First-principles data

[DFT (r2SCAN)] BaNi5Ga3 (Cmme, no. 67): density = 7.37 g cm⁻³, cohesive energy Ec = 4.07 eV/atom, total DOS at the Fermi energy = 0.572 per eV per atom
[DFT (r2SCAN)] ErZnAl (P63mc, no. 186): density = 7.21 g cm⁻³, energy relative to the most stable decomposition products = -13 meV per atom, total DOS at the Fermi energy = 0.16 per eV per atom
[r2SCAN+rVV10] CsZr2Au3Ga3 (P-6m2, no. 187): density = 9.05 g cm⁻³, energy relative to the most stable decomposition products = 38 meV per atom, cohesive energy Ec = 4.21 eV/atom, total DOS at the Fermi energy = 0.54 per eV per atom
[DFT (r2SCAN)] spinel ZnGa2O4 (Fd-3m, no. 227): density = 6.18 g cm⁻³, energy relative to the most stable decomposition products = -54 meV per atom, cohesive energy Ec = 4.66 eV/atom; vs measured: density 6.1544 g/cm³
[DFT (r2SCAN)] LiBe2BO4 (Pc, no. 7): density = 2.97 g cm⁻³, energy relative to the most stable decomposition products = 41 meV per atom, cohesive energy Ec = 6.07 eV/atom
[r2SCAN+U] LiNd3CuHf(SO4)4(TeO3)4 (P1, no. 1): density = 4.94 g cm⁻³, energy relative to the most stable decomposition products = 20 meV per atom
[r2SCAN+U] Mo3O8 (P21/m): density = 4.83 g cm⁻³, energy relative to the most stable decomposition products = 23 meV per atom
[r2SCAN+rVV10] KInTe2 (I4/mcm): density = 5.01 g cm⁻³, energy relative to the most stable decomposition products = -93 meV per atom, cohesive energy Ec = 3.03 eV/atom